First-principles data

Within r2SCAN, KLiSe (P4/nmm) is found to have an E_form of -1.41 eV/atom.

MnFe6Ga (Fm-3m) was studied in r2SCAN, where its average volume per atom equals 12.0 Å^3/atom.

HfCo5 (P6/mmm) was studied in r2SCAN, where its largest atom-resolved magnetic moment equals 1.83 Bohr magnetons, its magnetic polarization J equals 1.14 T, its modulus of the electron spin polarization P(EF) equals 61 % and its energy gain of the FM state over the most stable alternative spin configuration equals 119 meV per magnetic atom.

LiCuBeGe (F-43m) was studied in HSE06, where its theoretical bandgap energy equals 0.00 eV.